| Formula | Case | Theory | Mean bond length from Ga to the ligand's O on N [Å] | Mean bond length from Ga to water [Å] | Number of hydrogen bonds donated to the outer waters | Number of hydrogen bonds accepted from the outer waters |
|---|---|---|---|---|---|---|
| aqueous [Ga(NH2OH)2(H2O)4]³⁺ | octahedral, singlet, ligand bound by 2 O on N, protonated at amine N ×2; ligand, in any protonation state: hydroxylamine | B3LYP-D4/C-PCM with 12 explicit outer waters | 1.977 | 2.016 | 11 | 3 |